Simulation summary

| Crystal | Symmetry | Functional | Result |
|---|---|---|---|
| YRe2 | Fd-3m | DFT-r2SCAN | shear modulus of elasticity 52.7 GPa; Young modulus 146 GPa |
| Ta2MnO5F2 | C2/c | r2SCAN+U | largest atom-resolved magnetic moment 4.25 μ_B; magnetization 0.00 T; energy change from FM to the most stable non-FM ordering -8 meV per magnetic atom |